Calculated properties

Task: estimate the r²SCAN+rVV10 result for RbLiO (P63/mmc) (remark: doubtful: it includes the strain energy of another functional's geometry).
Answer: enthalpy of formation -1.49 eV/atom

Q: What does PBE give for the (001) surface of scheelite LaNbO4 (11.7 Å film)?
A: The ionization potential is 6.91 eV.

Task: estimate the PBE result for LaLu5Al2O12 (Cm) (remark: doubtful: it includes the strain energy of another functional's geometry).
Answer: enthalpy of formation -3.32 eV/atom

Task: estimate the PBE+D3(BJ) result for a two-dimensional structure of TiSn2Se6 (C2/m) (1 layer).
Answer: average nearest-neighbor distance 2.635 Å, thickness d from the bottommost to the topmost atom 3.253 Å, a 3.683 Å and b-axis lattice constant 19.76 Å